When Ti$_3$Zr$_2$Ba$_2$O$_{12}$ in R-3, no. 148 is calculated with SevenNet-l3i5+D3(BJ) (machine-learned potential) (remark: without LO-TO splitting), the highest zone-center phonon is 729 cm-1. When Al$_2$Ni$_7$Si$_2$ in P-6m2, no. 187 is calculated with PBEsol, the density of states within about 0.4 eV of the Fermi level is 0.489 states/eV per atom. We ran HSE06 on Cd$_2$BeS$_2$Se in P3m1, no. 156 and found that its calculated band gap is 2.5 eV. We ran PBE on AlGaAs$_2$ in P3m1, no. 156 (remark: without LO-TO splitting) and found that its highest zone-center phonon is 357 cm-1. When Ni$_2$CoSi$_6$ in P-3m1, no. 164 (under biaxial strain of -4.5% in the (0001) plane) is calculated with PBE, the calculated band gap is 0.0 eV. When ZnCd$_2$S$_2$Se in I-4m2, no. 119 (under biaxial strain of -1% in the (001) plane) is calculated with LDA, the lowest optical phonon at the zone centre (negative if imaginary) is 37.08 cm⁻¹. When GaB$_3$N$_3$P in Pmm2, no. 25 is calculated with GFN1-xTB (tight binding), the electron effective mass is 0.73 m_e. When NbMoSSe3 in P3m1 is calculated with LDA, the volume is 19 Å³/atom. When Al$_2$InSc$_2$N$_5$ in R-3m, no. 166 is calculated with PET-MAD-S 1.6+D3(BJ) (machine-learned potential), the bulk modulus is 227 GPa. When Mn$_3$S$_4$ in Fd-3m, no. 227 is calculated with HSE06 (remark: not the ground state), the largest spin moment on one atom is 4.383 μB. We ran PBE on Li2CoMn3O8 in R-3m (+2% uniaxial strain along [11-20]) (remark: doubtful) and found that its density of states within about 0.4 eV of the Fermi level is 0.273 states/eV per atom and its spin polarisation near the Fermi level is -92.75 %. When PbMn$_3$Cs$_2$F$_{12}$ in R-3m, no. 166 is calculated with PBE+U, the volume is 18 Å³/atom. We ran r2SCAN on SnHf$_2$Ba$_3$O$_9$ in Cmmm, no. 65 (at 10 GPa) and found that its volume is 14 Å³/atom. We ran PBEsol on PbSnCaCl$_6$ in P312, no. 149 (under biaxial strain of -2.4% in the (0001) plane) (remark: doubtful) and found that its electron effective mass is 0.61 m_e. When Al$_3$B$_5$N$_4$As$_4$ in Cm, no. 8 is calculated with PBE, the volume is 14 Å³/atom. When an isolated sheet of PbI$_2$ is calculated with HSEsol, the electron affinity is 3.9 eV. We ran PBE on Co$_3$MnSmB in P6/mmm, no. 191 and found that its volume is 13 Å³/atom. We ran LDA on TcO$_3$ in Pm-3m, no. 221 and found that its calculated band gap is 0.0 eV. We ran PBE on Zr$_2$HfSiO$_8$ in Amm2, no. 38 and found that its formation energy is -3.0 eV/atom. When ZnHgCdS$_3$ in P3m1, no. 156 is calculated with PBE, the volume is 24 Å³/atom. We ran PET-OMAD-S (machine-learned potential) on SnC in Fm-3m and found that its shear modulus (Hill average) is 109.9 GPa, its Young's modulus (Hill average) is 265.8 GPa, its elastic constant C11 is 270.7 GPa, its elastic constant C12 is 93.40 GPa, its elastic constant C44 is 126.8 GPa and its Poisson's ratio (Hill average) is 0.209. We ran PBE+U on NbNi$_3$Ag$_2$O$_8$ in R-3m, no. 166 and found that its volume is 12 Å³/atom. When NiCo$_3$Si$_4$ in R3, no. 146 is calculated with LDA, the density of states within about 0.2 eV of the Fermi level is 0.386 states/eV per atom. When SnZrBa$_2$O$_6$ in Fm-3m, no. 225 (lattice fixed to that of Ba$_2$TiSnO$_6$) is calculated with PBEsol, the lowest optical phonon at the zone centre (negative if imaginary) is -55.57 cm⁻¹, the mean electronic relative permittivity is 4.601, the long-wavelength refractive index (mean over directions) is 2.145 and the birefringence (extraordinary less ordinary index) is 0.000.